Computed values

tetragonal Ta₅V₃ (P4/mmm) / DFT-r2SCAN / density of states N(E) averaged over approximately EF ± 0.2 eV 1.555 states/eV per atom
cubic GaZnCa₂ (Fm-3m) / SCAN / density of states N(E) averaged over approximately EF ± 0.2 eV 0.526 states/eV per atom / average electron speed at the Fermi level 7.477 10⁵ m/s
orthorhombic AlCu₃NbTi (Amm2), on the lattice of TiNbRu3Al / DFT-r2SCAN / density of states N(E) averaged over approximately EF ± 0.2 eV 0.801 states/eV per atom / direction-averaged Drude plasma frequency 2.392 eV / orientation-averaged ρλ product 22.11 10⁻¹⁶ Ω m²
tetragonal Al₃VMn₂ (P4/mmm) / DFT-r2SCAN / density of states N(E) averaged over approximately EF ± 0.2 eV 0.509 states/eV per atom / spin polarization near EF -34.68 % / polycrystalline shear modulus in the Voigt-Reuss-Hill approximation 91.88 GPa / isotropic Young's modulus in the Voigt–Reuss–Hill (VRH) scheme 223.9 GPa / single-crystal elastic constant C11 314.8 GPa / single-crystal elastic constant C12 12.46 GPa
V3S3SeTe2 (Cm) / DFT-PBEsol / density of states N(E) averaged over approximately EF ± 0.2 eV 0.500 states/eV per atom / spin polarization near EF -26.43 % / largest local spin magnetic moment μ_spin 0.898 Bohr magnetons
orthorhombic Si₂Ge₃C (Imm2), -0.5% biaxial strain in the (001) plane / MS-B86bl / density of states N(E) averaged over approximately EF ± 0.2 eV 0.028 states/eV per atom / strain energy 0.764 meV atom⁻¹ / mean in-plane stress (negative in compression) -0.982 GPa
tetragonal TaMgN₂ (P4/mmm) / TPSS / density of states N(E) averaged over approximately EF ± 0.2 eV 0.178 states/eV per atom / average electron speed at the Fermi level 9.491 10⁵ m/s
LaPdGeC (P4/nmm) / DFT-PBEsol / density of states N(E) averaged over approximately EF ± 0.2 eV 0.407 states/eV per atom / polycrystalline shear modulus in the Voigt-Reuss-Hill approximation 47.82 GPa / isotropic Young's modulus in the Voigt–Reuss–Hill (VRH) scheme 126.6 GPa / single-crystal elastic constant C11 154.9 GPa / single-crystal elastic constant C12 102.1 GPa / single-crystal elastic constant C13 89.63 GPa
tetragonal W₂VNb (P4/mmm) / DFT-PBEsol / density of states N(E) averaged over approximately EF ± 0.2 eV 0.707 states/eV per atom / average electron speed at the Fermi level 6.211 10⁵ m/s / polycrystalline shear modulus in the Voigt-Reuss-Hill approximation 74.97 GPa / isotropic Young's modulus in the Voigt–Reuss–Hill (VRH) scheme 204.7 GPa / single-crystal elastic constant C11 392.8 GPa / single-crystal elastic constant C12 180.6 GPa
tetragonal ordered Ta₂.₅Nb₀.₅C₂ (P4/m) / DFT (LDA) / density of states N(E) averaged over approximately EF ± 0.2 eV 0.426 states/eV per atom
CsNiH (Cmcm) / DFT (LDA) / density of states N(E) averaged over approximately EF ± 0.2 eV 0.460 states/eV per atom
orthorhombic ordered Mo₀.₂₅W₀.₇₅ (Immm) / optB88-vdW / density of states N(E) averaged over approximately EF ± 0.2 eV 0.503 states/eV per atom / average electron speed at the Fermi level 7.191 10⁵ m/s
hexagonal InSc₄B₂S (P-6m2) / DFT (LDA) / density of states N(E) averaged over approximately EF ± 0.2 eV 0.764 states/eV per atom
tetragonal GaLa₂Si₂ (P4/mbm), on the lattice of Y2GaSi2 / DFT-r2SCAN / density of states N(E) averaged over approximately EF ± 0.2 eV 0.428 states/eV per atom
tetragonal RuCrZrTi (P4mm) / DFT-PBEsol / density of states N(E) averaged over approximately EF ± 0.2 eV 0.984 states/eV per atom / average electron speed at the Fermi level 3.427 10⁵ m/s / spin polarization near EF -44.32 % / polycrystalline shear modulus in the Voigt-Reuss-Hill approximation 73.47 GPa / isotropic Young's modulus in the Voigt–Reuss–Hill (VRH) scheme 192.1 GPa / single-crystal elastic constant C11 291.0 GPa
AgTlSe2 (R-3m) / rMS-RPBEl / density of states N(E) averaged over approximately EF ± 0.2 eV 0.668 states/eV per atom / average electron speed at the Fermi level 5.270 10⁵ m/s
cubic Cu₄NbMg (F-43m), on the lattice of MgZrCu4 / r²SCAN+SOC / density of states N(E) averaged over approximately EF ± 0.2 eV 0.781 states/eV per atom
tetragonal VMgGe (P4/nmm), at 6 GPa / DFT-HSE06 / density of states N(E) averaged over approximately EF ± 0.2 eV 0.417 states/eV per atom
CoNi3S4 (P-43m) / optB88-vdW+SOC / density of states N(E) averaged over approximately EF ± 0.2 eV 0.844 states/eV per atom / largest local spin magnetic moment μ_spin 0.888 Bohr magnetons / largest orbital moment magnitude on any atom 0.007 Bohr magnetons
hexagonal CuLaSb (P-6m2), on the lattice of LaPtSb / DFT-PBEsol / density of states N(E) averaged over approximately EF ± 0.2 eV 0.847 states/eV per atom / average electron speed at the Fermi level 3.056 10⁵ m/s / direction-averaged Drude plasma frequency 3.260 eV / in-plane Drude plasma frequency 3.322 eV / c-axis Drude plasma frequency 3.133 eV / orientation-averaged ρλ product 16.47 10⁻¹⁶ Ω m²
trigonal NbTiCN (P-3m1) / r²SCAN-L / density of states N(E) averaged over approximately EF ± 0.2 eV 0.354 states/eV per atom
orthorhombic PtSbTe (Pmn2₁) / DFT-PBEsol / density of states N(E) averaged over approximately EF ± 0.2 eV 0.519 states/eV per atom / polycrystalline shear modulus in the Voigt-Reuss-Hill approximation 28.84 GPa / isotropic Young's modulus in the Voigt–Reuss–Hill (VRH) scheme 79.26 GPa / direction-averaged Drude plasma frequency 4.453 eV / orientation-averaged ρλ product 15.71 10⁻¹⁶ Ω m² / Poisson's ratio (Voigt–Reuss–Hill average) 0.374
tetragonal NbSi₄C₅ (I-4) / LAK / density of states N(E) averaged over approximately EF ± 0.2 eV 0.367 states/eV per atom
rhombohedral La₂Ge₂Se (R-3m) / DFT (LDA) / density of states N(E) averaged over approximately EF ± 0.2 eV 0.383 states/eV per atom